Calculated properties

TiAl3 (R-3m), neutral Al vacancy (next to 9 Al and 3 Ti), 36-atom cell / TM / density of states within about 0.4 eV of the Fermi level 0.605 states/eV per atom
europium hafnate pyrochlore, neutral europium monovacancy, periodic cell with 44 atoms / DFT-PBEsol / density of states within about 0.4 eV of the Fermi level 0.751 states/eV per atom / spin polarisation near the Fermi level 87.87 % / net spin moment of the cell 39 μB / largest spin moment on one atom 5.992 μB
CoGe2, (100) film, about 7 Å thick / HISS+SOC / work function 4.75 eV
LaRh₂P₂ (P3₂21), neutral rhodium antisite on the phosphorus site, periodic cell with 30 atoms / DFT-r2SCAN / mean outward shift of the defect site's first shell of neighbours 0.230 Å / largest shift of a host atom 0.537 Å